Simulation summary

Crystal	Space group	Case	Functional	Remark	Result
Y6CoBr10	P-1	uniaxial [100] strain of -1%	PET-OMat-S (machine-learned potential)	-	E_strained − E_unstrained 0.433 meV/atom; uniaxial stress (tension positive) -0.414 GPa
SrZrZn4Sb4	P2/m	+3% biaxial strain in the (001) plane	revTPSS	-	average DOS within approximately ±0.2 eV of the Fermi level 0.502 states/eV per atom
KAgO	F-43m	-	PW91	-	calculated energy gap 0.00 eV
Cd7S2Se5	R-3m	-	DFT-PBEsol	doubtful	average DOS within approximately ±0.4 eV of the Fermi level 0.142 states/eV per atom
RuNiSi4	R-3m	-	DFT-PBE	-	average DOS within approximately ±0.2 eV of the Fermi level 0.348 states/eV per atom
BaFe2ZrO6	P4/mmm	-	DFT-PBEsol	-	length of lattice vector a 3.768 angstrom; lattice parameter c 7.520 angstrom; crystal density 6.784 g/cm³; average nearest-neighbor distance ⟨d_NN⟩ 2.019 angstrom
tistarite (Ti2O3)	-	uniaxial [0001] strain of +0.5%	GFN1-xTB (tight binding)	-	average DOS within approximately ±0.2 eV of the Fermi level 1.811 states/eV per atom; E_strained − E_unstrained 0.213 meV/atom; uniaxial stress (tension positive) 0.706 GPa
In3B3N4P2	P3m1	-	rev-vdW-DF2	-	ΔE_f 0.50 eV atom⁻¹